Computed values

Compound, Symmetry, Case, Method, Remark, Result
CGe₈Si₃, "P3m1, no. 156", -, HSEsol, -, computed Eg 0.00 eV
RhIn2, I4/mcm, -, HSE, -, E_f -0.51 eV/atom
GaNaAsH, "P3m1, no. 156", -, r²SCAN, doubtful: two programs disagree under PBEsol, hole effective mass (harmonic mean over directions) 0.197 mₑ
LuKFr₂I₆, "Fm3̄m, no. 225", -, HISS, -, computed Eg 4.86 eV
TaMoAs2, Imm2, -, GGA-PBEsol, without LO-TO splitting, highest optical phonon frequency at Γ 288 cm⁻¹
Ga₃NiPt₂Ti₃, "P6̄2m, no. 189", -, PBEsol+DMFT, -, largest long-lived d-shell local moment in the paramagnetic state 0.262 μ_B; maximum equal-time d-shell moment 1.619 μ_B; effective mass enhancement 1.313
Fr2AsOCl5, I4mm, -, r²SCAN, -, "orientationally averaged electronic relative permittivity εr,∞ 2.883; isotropically averaged refractive index n(λ → ∞) 1.698"
Al₅MoTi₂, "Pmmm, no. 47", -, HSE, -, ΘD (elastic) 562.2 K
Ti2Bi, I4/mmm, "+3% biaxial strain in the (100) plane, other dimensions held", PET-OMat-S (machine-learned potential), without LO-TO splitting, highest optical phonon frequency at Γ 234 cm⁻¹
Tl₂GaZr, "I4/mmm, no. 139", -, DFT-LDA, -, cell volume per atom 20.4 Å³/atom
tetragonal rutile VO₂, -, -, HSE12s, -, lowest ω_opt(Γ) (< 0 if imaginary) -124.5 cm⁻¹
HfZrZnGa, I-4m2, -, r2SCAN+SOC, doubtful: it includes the strain energy of another functional's geometry, E_f -0.39 eV/atom